| Compound | Space group | Case | Functional | Result |
|---|---|---|---|---|
| Mo₂WS₂Se₄ | Cm | +2.4% uniaxial strain along [010] | r2SCAN+D3(BJ) | lattice constant a 15.89 Å; lattice constant b 3.339 Å; lattice constant c 7.361 Å; density 7.005 g/cm³; mean distance to the nearest neighbour 2.466 Å; shortest distance from Se to its first shell of neighbours 2.512 Å |
| Al₂Ag₂Mg | C2/m | +3.6% biaxial strain in the (001) plane | r2SCAN | lattice constant a 13.74 Å; lattice constant b 4.615 Å; lattice constant c 2.981 Å; density 5.443 g/cm³; mean distance to the nearest neighbour 2.770 Å; shortest distance from Ag to its first shell of neighbours 2.729 Å |